Computed values

Compound & Space group & Case & Method & Remark & Result \\
\hline
zinc-blende CdTe & - & Ag replacing Cd (Ag$_{\mathrm{Cd}}$) & r2SCAN+rVV10 & - & net atomic charge of Ag from Bader analysis, defect charge state 0 0.15 e; net atomic charge of Ag from Bader analysis, defect charge state -1 0.13 e \\
BN & F-43m & Ag on B's site & DFT (r2SCAN) & this charge state isn't settled & net atomic charge of Ag from Bader analysis, defect charge state +2 0.97 e; net atomic charge of Ag from Bader analysis, defect charge state +1 0.91 e; net atomic charge of Ag from Bader analysis, defect charge state 0 0.82 e \\
Ga$_7$AlAs$_8$ & F$\bar{4}$3m & Ag interstitial (Ag$_{\mathrm{i}}$), atomically ordered alloy & DFT (r2SCAN) & - & net atomic charge of Ag from Bader analysis, defect charge state +1 0.11 e \\